DFT results

[DFT (r2SCAN)] Hf3Zr2NbN6 [C2/m, No. 12]: states at Fermi level with spin-orbit coupling = 0.28 per eV per atom, cohesive energy with spin-orbit coupling = 7.15 eV/atom
[DFT (r2SCAN)] Ba5As [C2/m, No. 12]: volume = 55.1 Å³/atom
[DFT (r2SCAN)] Y3FeIn2Al3 [P-62m]: nearest neighbours (Fe–Al) = 2.72 Å, nearest neighbours (In–Al) = 2.87 Å, nearest neighbours (Y–Fe) = 2.89 Å
[DFT (r2SCAN)] Y3N2S [P-3m1]: unscreened plasma energy of free electrons = 3.91 eV, least unscreened plasma energy over polarisations = 2.06 eV, lowest plasmon = 1.91 eV, interband onset = 0.70 eV, width of clear window above plasmon = 1.16 eV, plasmonic quality −ε1/ε2 at 633 nm = 0.18
[r2SCAN+rVV10] Cs2Rh3S4 [Fmmm, No. 69]: mean Bader charge (Cs) = 0.80 e, mean Bader charge (Rh) = 0.33 e, mean Bader charge (S) = -0.65 e
[r2SCAN+rVV10] GaSe2 [P1, No. 1]: distance to the next valence band = 0.40 eV
[DFT (r2SCAN)] MnNi6Rh2 [C2/m, No. 12]: resistivity times mean free path along worst axis = 11.7 ×10⁻¹⁶ Ω m², spin polarisation of current = 58 %
[r2SCAN+U shifted to the HSE06 gap] Ti3V2Sb(PO4)6 [R3, No. 146]: calculated onset above band gap = 0.02 eV, onset of direct absorption at 10 per μm = 1.73 eV, direct absorption at 589 nm = 3.9 per μm, efficiency of an ideal solar cell 0.5 μm thick by direct absorption = 21.0 %
[r2SCAN+rVV10] BaSmCuSe2S [Cmcm]: electron density of states mass = 0.56 m_e, effective density of conduction states at 300 K = 1.1e+19 per cm³, distance to the next conduction band = 0.52 eV, hole mass = 0.82 m_e, hole density of states mass = 0.87 m_e, effective density of valence states at 300 K = 2e+19 per cm³
[r2SCAN shifted to the HSE06 gap] Na2ZnSi3O8 [P21, No. 4]: onset of direct absorption at 1 per μm = 6.26 eV, calculated onset above band gap = 0.34 eV, onset of direct absorption at 10 per μm = 7.53 eV, direct absorption at 589 nm = 0.00 per μm, efficiency of an ideal solar cell 0.5 μm thick by direct absorption = 0.0 %
[DFT (r2SCAN)] Sc4Pd3Ag [P4/mmm]: volume = 18.4 Å³/atom
[DFT (r2SCAN)] TaAgAl2 [P4/mmm, No. 123]: field gradient Vzz (Al) = -0.23 ×10²¹ V/m², field gradient's asymmetry (Al) = 0.00, quadrupole coupling size (Al) = 0.813 MHz, highest NQR line (Al) = 0.244 MHz